Computed values

monoclinic gadolinium niobate (110) deposited on orthorhombic AlGaN2(010) [wurtzite (10-10)] by r2SCAN+rVV10 with HSE06 band edges (remark: 4f levels left out) -> ΔEv (film relative to the substrate) -1.34 eV, ΔEc (film relative to the substrate) -0.55 eV
P2/c Lu2WO6(100) on Pa-3 FeS2(100) by r2SCAN+rVV10 -> ideal work of separation (W_sep) 0.99 J m⁻², closest atomic contact across the interface 1.97 Å, potential step due to the interface dipole -0.67 eV
Pmc21 AlGaN2(100) [wurtzite (11-20)] on P21/c La2Si2O7(011) by r2SCAN+rVV10 -> ideal work of separation (W_sep) 1.53 J m⁻², closest atomic contact across the interface 1.87 Å, potential step due to the interface dipole 3.10 eV
orthorhombic cobalt monoboride (110)/hexagonal indium(III) selenide (10-10) by r2SCAN+rVV10 with HSE06 band edges (remark: this method failed a lab check: a barrier's change between two metals on one substrate) -> n-type Schottky barrier 0.45 eV, p-type Schottky barrier 1.41 eV
film of cubic aluminum(111) on rhombohedral MgAl2Se4(0001) by r2SCAN+rVV10 (remark: this method failed a lab check: work of separation) -> ideal work of separation (W_sep) 0.27 J m⁻²
hexagonal cadmium sulfide (11-20) deposited on tetragonal AlGaAs2(100) [zincblende (110)] by r2SCAN+rVV10 with HSE06 band edges -> ΔEv (film relative to the substrate) -1.24 eV, ΔEc (film relative to the substrate) -0.80 eV
film of hexagonal AuSn(10-10) on tetragonal Ta3B2(111) by r2SCAN+rVV10 -> ideal work of separation (W_sep) 3.26 J m⁻², closest atomic contact across the interface 2.40 Å, Φ(film) − Φ(substrate) -0.03 eV
a-Al2O3 with a largely disordered Ni3Cd overlayer, with 2 interfacial O atoms per nm² by r²SCAN (remark: a learned potential made the glass) -> work function Φ of the detached electrode 4.773 eV, rigid work of separation 2.141 J m⁻²
tetragonal NbRu(101)/orthorhombic germanium monosulfide (100) by r2SCAN+rVV10 with HSE06 band edges (remark: this method failed a lab check: a barrier's change between two metals on one substrate) -> n-type Schottky barrier 0.71 eV, p-type Schottky barrier 0.98 eV
a-ZrO2 with a crystalline NbRu overlayer, with 4.5 interfacial O atoms per nm² by r2SCAN with HSE06 band edges (remark: a learned potential made the glass; doubtful) -> p-type Schottky barrier 3.646 eV
P42/mnm TaO2(100) on P41212 SiO2(101) by r2SCAN+rVV10 -> closest atomic contact across the interface 1.67 Å, potential step due to the interface dipole -1.21 eV
a-ZrO2 with an AlTa overlayer by r²SCAN (remark: a learned potential made the glass; this method failed a lab check: effective work function on HfO₂) -> EWF 3.679 eV
zinc oxide (000-1)/Rh2Ge interface by r2SCAN with HSE06 band edges (remark: this method failed its lab check) -> n-type Schottky barrier 0.04 eV, p-type Schottky barrier 2.46 eV
film of orthorhombic BaPd(010) on hexagonal titanium silicon carbide (0001) by r2SCAN+rVV10 -> ideal work of separation (W_sep) 1.92 J m⁻², closest atomic contact across the interface 2.33 Å, Φ(film) − Φ(substrate) -2.85 eV
K-terminated potassium magnesium fluoride (001) (cubic perovskite structure)–cobalt(0001) interface by r2SCAN+rVV10 (remark: this method failed a lab check: a work of adhesion's change between two substrates) -> separation work 0.32 J m⁻², interfacial work of adhesion (bounded above by 2γ of the metal) 0.32 J m⁻², contact angle 151 °
tetragonal cadmium tin phosphide (101) deposited on tetragonal copper indium diselenide (101), lattice match 2 by r2SCAN+rVV10 with HSE06 band edges (remark: this method missed its lab check) -> ΔEv (film relative to the substrate) 0.30 eV, ΔEc (film relative to the substrate) 0.76 eV
aluminum phosphide–gallium phosphide heterointerface (substrate: Al0.3125Ga0.6875P(001)) by HSE06 + spin-orbit coupling -> ΔEc (second layer relative to the first layer) 0.586 eV, ΔEv (first layer relative to the second layer) -0.610 eV, computed band gap Eg of the first layer 2.219 eV, computed band gap Eg of the second layer 2.195 eV [experiment: the interface of AlP with GaP (zincblende): valence band offset = 0.55 eV (GaP's edge is the higher)]
silicon(001)/cobalt disilicide interface, with segregated Ba by r²SCAN -> energy per unit interface area 1.12 J m⁻²
zirconium nitride iodide/hafnium disulfide van der Waals heterostructure by r2SCAN+rVV10 with HSE06 band edges -> ΔEc (top layer relative to the bottom layer) 0.653 eV
F-43m CdS(110) on Amm2 BaTiO3(010) by r2SCAN+rVV10 -> ideal work of separation (W_sep) 1.17 J m⁻², closest atomic contact across the interface 2.55 Å, potential step due to the interface dipole 1.03 eV
film of hexagonal Nb4AlC3(0001) on orthorhombic platinum dioxide (110) by r2SCAN+rVV10 -> closest atomic contact across the interface 2.06 Å, potential step due to the interface dipole -2.87 eV
aluminum nitride (10-10)/dimolybdenum carbide interface by r2SCAN with HSE06 band edges (remark: this method failed its lab check) -> n-type Schottky barrier 2.71 eV, p-type Schottky barrier 2.90 eV
4H-SiC with an a-Ta0.9Zn0.1O2.35 overlayer by dielectric-dependent PBE0 (remark: a learned potential made the glass) -> computed insulator band gap 5.492 eV
I-42d AgInS2(110) on Amm2 BaTiO3(010) by r2SCAN+rVV10 with HSE06 band edges -> ΔEv (film relative to the substrate) 1.86 eV, ΔEc (film relative to the substrate) -0.20 eV
lanthanum indate–calcium zirconate heterointerface (substrate: LaInO3(001)) by a dielectric-dependent hybrid + spin-orbit coupling -> ΔEv (first layer relative to the second layer) 0.561 eV, computed band gap Eg of the first layer 4.780 eV, computed band gap Eg of the second layer 5.945 eV
Ga2AsSb(001)/Zr2Ga interface by r²SCAN -> energy per unit interface area 0.04 J m⁻²
F-43m CdS(100) on F-43m CdSe(100), fit 4 by r2SCAN+rVV10 with HSE06 band edges -> ΔEv (film relative to the substrate) -0.51 eV
tetragonal copper indium diselenide (110) deposited on tetragonal copper indium sulfide (110) by r2SCAN+rVV10 with HSE06 band edges (remark: this method missed its lab check) -> ΔEc (film relative to the substrate) -0.15 eV
amorphous Lu0.7Ga0.3O1.09N0.27 on Si by r2SCAN with hybrid band edges (remark: a learned potential made the glass; this method failed its lab check) -> conduction band offset (insulator minus the semiconductor) 1.00 eV, valence band offset (barrier for holes from the semiconductor into the insulator) 2.075 eV
AlAs/Cd0.25Mg0.75S0.9375Te0.0625 on GaAs(110) by HSE06 + spin-orbit coupling (remark: this method failed a lab check: barrier for electrons) -> ΔEc (second layer relative to the first layer) -0.163 eV
a-HfO2 with a crystalline Ti3TaN4 overlayer by r2SCAN with HSE06 band edges (remark: a learned potential made the glass; doubtful) -> p-type Schottky barrier 4.489 eV
trigonal MgBe2N2(0001) deposited on monoclinic manganese phosphorus trisulfide (001) by r2SCAN+rVV10 with HSE06 band edges -> ΔEv (film relative to the substrate) 1.27 eV, ΔEc (film relative to the substrate) 3.71 eV